Calculated properties

1. CsPt(HF2)F4 (No. 5): r²SCAN conduction-band density-of-states effective mass 9.2 m_0, effective density of states in the conduction band at 300 K 7e+20 cm^-3, energy of the next conduction band above the lowest one 0.47 eV, hole effective mass m_p* 17 m_0, hole DOS mass m_dh 19 m_0, N_v at 300 K 2.1e+21 cm^-3
2. NaSi2N3 (No. 36): r²SCAN conduction-band density-of-states effective mass 0.41 m_0, effective density of states in the conduction band at 300 K 6.5e+18 cm^-3, energy of the next conduction band above the lowest one 0.58 eV, hole effective mass m_p* 1.8 m_0, hole DOS mass m_dh 3.4 m_0, N_v at 300 K 1.6e+20 cm^-3
3. RbNa2CrH6 (No. 58): r²SCAN conduction-band density-of-states effective mass 0.47 m_0, effective density of states in the conduction band at 300 K 8.2e+18 cm^-3, energy separation to the next conduction band of the same spin 0.55 eV, absolute energy difference between the majority- and minority-spin conduction band edges 0.61 eV, hole DOS mass m_dh 30 m_0, N_v at 300 K 4.1e+21 cm^-3
4. CaAg2PdF6 (C2/m): r²SCAN conduction-band density-of-states effective mass 20 m_0, effective density of states in the conduction band at 300 K 2.2e+21 cm^-3, energy of the next conduction band above the lowest one 0.67 eV, hole effective mass m_p* 7.3 m_0, hole DOS mass m_dh 14 m_0, N_v at 300 K 1.3e+21 cm^-3
5. RbAgMnCl6 (No. 5): r²SCAN+U+rVV10 conduction-band density-of-states effective mass 9.5 m_0, effective density of states in the conduction band at 300 K 7.3e+20 cm^-3, energy separation to the next conduction band of the same spin 0.00 eV, hole effective mass m_p* 33 m_0, hole DOS mass m_dh 13 m_0, N_v at 300 K 1.2e+21 cm^-3
6. C13H10BrNO2 (No. 2): r²SCAN+rVV10 conduction-band density-of-states effective mass 9.6 m_0, effective density of states in the conduction band at 300 K 7.5e+20 cm^-3, energy of the next conduction band above the lowest one 0.07 eV, hole effective mass m_p* 6.5 m_0, hole DOS mass m_dh 7.0 m_0, N_v at 300 K 4.7e+20 cm^-3
7. Na3AmBr6 (No. 146): r²SCAN+rVV10 conduction-band density-of-states effective mass 12 m_0, effective density of states in the conduction band at 300 K 1.1e+21 cm^-3, energy separation to the next conduction band of the same spin 3.55 eV, absolute energy difference between the majority- and minority-spin conduction band edges 2.64 eV, hole effective mass m_p* 9.1 m_0, hole DOS mass m_dh 4.9 m_0
8. cobalt hexafluoroarsenate (Co(AsF6)2) (No. 2): r²SCAN+U+rVV10 conduction-band density-of-states effective mass 22 m_0, effective density of states in the conduction band at 300 K 2.6e+21 cm^-3, energy separation to the next conduction band of the same spin 0.30 eV, hole effective mass m_p* 50 m_0, in-plane hole effective mass 33 m_0, hole DOS mass m_dh 24 m_0
9. BiIrS (Pca21): r²SCAN conduction-band density-of-states effective mass 1.0 m_0, effective density of states in the conduction band at 300 K 2.6e+19 cm^-3, energy of the next conduction band above the lowest one 0.00 eV, hole effective mass m_p* 0.60 m_0, hole DOS mass m_dh 1.6 m_0, N_v at 300 K 5.1e+19 cm^-3
10. PrTbH2I4 (No. 187): r²SCAN+rVV10 conduction-band density-of-states effective mass 4.2 m_0, effective density of states in the conduction band at 300 K 2.2e+20 cm^-3, energy of the next conduction band above the lowest one 0.34 eV, hole effective mass m_p* 1.7 m_0, hole DOS mass m_dh 2.4 m_0, N_v at 300 K 9.4e+19 cm^-3
11. RaMn2O4 (P21/m): r²SCAN+U conduction-band density-of-states effective mass 9.1 m_0, effective density of states in the conduction band at 300 K 6.9e+20 cm^-3, energy separation to the next conduction band of the same spin 0.00 eV, hole effective mass m_p* 1.1 m_0, hole DOS mass m_dh 2.7 m_0, N_v at 300 K 1.1e+20 cm^-3
12. K3Tl2CaO6 (No. 12): r²SCAN conduction-band density-of-states effective mass 2.9 m_0, effective density of states in the conduction band at 300 K 1.3e+20 cm^-3, energy separation to the next conduction band of the same spin 2.54 eV, absolute energy difference between the majority- and minority-spin conduction band edges 1.84 eV, hole effective mass m_p* 2.9 m_0, hole DOS mass m_dh 6.3 m_0
13. Mg2PaPuO8 (No. 65): r²SCAN conduction-band density-of-states effective mass 10 m_0, effective density of states in the conduction band at 300 K 8e+20 cm^-3, energy separation to the next conduction band of the same spin 0.02 eV, hole effective mass m_p* 1.5 m_0, hole DOS mass m_dh 5.8 m_0, N_v at 300 K 3.5e+20 cm^-3
14. TlCaF5 (No. 15): r²SCAN conduction-band density-of-states effective mass 0.78 m_0, effective density of states in the conduction band at 300 K 1.7e+19 cm^-3, energy of the next conduction band above the lowest one 1.39 eV, hole effective mass m_p* 3.4 m_0, hole DOS mass m_dh 5.3 m_0, N_v at 300 K 3.1e+20 cm^-3
15. yttrium monoaluminate (YAlO3) (No. 74): r²SCAN conduction-band density-of-states effective mass 0.82 m_0, effective density of states in the conduction band at 300 K 1.9e+19 cm^-3, energy of the next conduction band above the lowest one 1.28 eV, hole effective mass m_p* 1.6 m_0, hole DOS mass m_dh 2.8 m_0, N_v at 300 K 1.1e+20 cm^-3
16. C11H13Br2N3Ni (No. 2): r²SCAN+rVV10 conduction-band density-of-states effective mass 20 m_0, effective density of states in the conduction band at 300 K 2.3e+21 cm^-3, energy separation to the next conduction band of the same spin 0.01 eV, hole DOS mass m_dh 13 m_0, N_v at 300 K 1.1e+21 cm^-3, spacing between the uppermost valence band and the next one of like spin 0.02 eV
17. Na2AuBi (Cmcm): r²SCAN+rVV10 conduction-band density-of-states effective mass 0.59 m_0, effective density of states in the conduction band at 300 K 1.1e+19 cm^-3, energy of the next conduction band above the lowest one 0.05 eV, hole effective mass m_p* 0.24 m_0, hole DOS mass m_dh 1.4 m_0, N_v at 300 K 4.1e+19 cm^-3
18. Na2LiMnF6 (No. 14): r²SCAN+U conduction-band density-of-states effective mass 15 m_0, effective density of states in the conduction band at 300 K 1.5e+21 cm^-3, energy separation to the next conduction band of the same spin 0.00 eV, absolute energy difference between the majority- and minority-spin conduction band edges 2.05 eV, hole effective mass m_p* 7.8 m_0, hole DOS mass m_dh 4.7 m_0
19. CsGaHfCl6 (No. 163): r²SCAN+rVV10 conduction-band density-of-states effective mass 21 m_0, effective density of states in the conduction band at 300 K 2.4e+21 cm^-3, energy of the next conduction band above the lowest one 0.00 eV, hole effective mass m_p* 14 m_0, hole DOS mass m_dh 17 m_0, N_v at 300 K 1.8e+21 cm^-3
20. Zn3Se2S (Cc): r²SCAN conduction-band density-of-states effective mass 0.15 m_0, effective density of states in the conduction band at 300 K 1.5e+18 cm^-3, energy of the next conduction band above the lowest one 1.07 eV, hole effective mass m_p* 0.73 m_0, hole DOS mass m_dh 1.4 m_0, N_v at 300 K 4.3e+19 cm^-3
21. Yb2CuGe4O12 (No. 2): r²SCAN conduction-band density-of-states effective mass 20 m_0, effective density of states in the conduction band at 300 K 2.2e+21 cm^-3, energy separation to the next conduction band of the same spin 0.05 eV, absolute energy difference between the majority- and minority-spin conduction band edges 1.25 eV, hole effective mass m_p* 3.6 m_0, hole DOS mass m_dh 3.9 m_0
22. CsTmCdBr6 (No. 149): r²SCAN+rVV10 conduction-band density-of-states effective mass 0.68 m_0, effective density of states in the conduction band at 300 K 1.4e+19 cm^-3, energy of the next conduction band above the lowest one 1.15 eV, hole effective mass m_p* 6.0 m_0, hole DOS mass m_dh 11 m_0, N_v at 300 K 9e+20 cm^-3
23. Cs2BaAs2O6 (No. 12): r²SCAN conduction-band density-of-states effective mass 1.0 m_0, effective density of states in the conduction band at 300 K 2.6e+19 cm^-3, energy of the next conduction band above the lowest one 0.96 eV, hole effective mass m_p* 1.8 m_0, hole DOS mass m_dh 4.1 m_0, N_v at 300 K 2.1e+20 cm^-3
24. rutile NiF2 (P42/mnm): r²SCAN+U conduction-band density-of-states effective mass 2.4 m_0, effective density of states in the conduction band at 300 K 9.3e+19 cm^-3, energy separation to the next conduction band of the same spin 0.40 eV, hole effective mass m_p* 2.4 m_0, hole DOS mass m_dh 7.3 m_0, N_v at 300 K 4.9e+20 cm^-3